| crystal | space group | case | method | result |
|---|---|---|---|---|
| IrSiS | P2_1/c | 193Ir Mössbauer spectroscopy | r2SCAN meta-GGA | isomer shift against Ir metal (Ir) -0.10 mm/s |
| La6IrPt3 | P21/c | 193Ir Mössbauer spectrum | r2SCAN meta-GGA | isomer shift against Ir metal (Ir) 3.86 mm/s |
| Sc2IrCu | P4/mmm | 193Ir Mössbauer spectroscopy | r2SCAN meta-GGA | isomer shift against Ir metal (Ir) 1.41 mm/s |
| MgIrB | P6222 | 193Ir Mössbauer spectrum | r2SCAN meta-GGA | isomer shift against Ir metal (Ir) 0.23 mm/s |
| SrIrIn3Ga | Pmma | 193Ir Mössbauer spectroscopy | r2SCAN meta-GGA | isomer shift against Ir metal (Ir) -0.32 mm/s |
| SrNi2Ir | R-3m | 193Ir Mössbauer spectroscopy | r2SCAN meta-GGA | isomer shift against Ir metal (Ir) 1.77 mm/s |
| SrIrZn3 | P4/nmm | 193Ir Mössbauer spectrum | r2SCAN meta-GGA | isomer shift against Ir metal (Ir) 0.53 mm/s |
| Ni8IrS8 | Fm-3m | 193Ir Mössbauer spectroscopy | r2SCAN meta-GGA | isomer shift against Ir metal (Ir) -1.04 mm/s; quadrupole splitting (Ir) 0.00 mm/s |
| La8RhIr3Au3 | R-3m | 193Ir Mössbauer spectroscopy | r2SCAN meta-GGA | isomer shift against Ir metal (Ir) 3.65 mm/s |
| Sr2IrSi | R3m | 193Ir Mössbauer spectroscopy | r2SCAN+rVV10 | isomer shift against Ir metal (Ir) 1.31 mm/s |
| Y6IrSn2 | P-62m | 193Ir Mössbauer spectrum | r2SCAN meta-GGA | isomer shift against Ir metal (Ir) 2.14 mm/s |
| Cs2IrBr2F4 | I4/mmm | 193Ir Mössbauer spectroscopy | r2SCAN+rVV10 | isomer shift against Ir metal (Ir) -1.19 mm/s |
| LaYIrGe2 | C2/m | 193Ir Mössbauer spectroscopy | r2SCAN meta-GGA | isomer shift against Ir metal (Ir) 0.79 mm/s |
| IrAl3 | Cmcm | 193Ir Mössbauer spectroscopy | r2SCAN meta-GGA | isomer shift against Ir metal (Ir) -0.06 mm/s |
| Ni8IrPt2 | P-1 | 193Ir Mössbauer spectroscopy | r2SCAN meta-GGA | isomer shift against Ir metal (Ir) 0.61 mm/s |
| LaIr2Ga5 | Immm | 193Ir Mössbauer spectrum | r2SCAN meta-GGA | isomer shift against Ir metal (Ir) 0.52 mm/s |